Simulation summary

ordered SrSe0.8Te0.2 (100) in I4/m, 9.9 Å film by PBEsol -> VBM depth below vacuum 4.4 eV
In1 Ir4 Se8 in I-4m2, neutral native In interstitial, 26-atom cell, from the pure elements by rev-vdW-DF2 (remark: doubtful: it includes the strain energy of another functional's geometry) -> formation enthalpy -0.1 eV
Y7CoI12 in R-3, neutral I vacancy (site 1 of 2), 40-atom cell by r²SCANh -> net μ_spin per cell 1 Bohr magnetons, largest local spin magnetic moment μ_spin 0.352 Bohr magnetons
Mg1 O8 Pt3 in R-3m by rVV10 -> ΔEf -0.9 eV/atom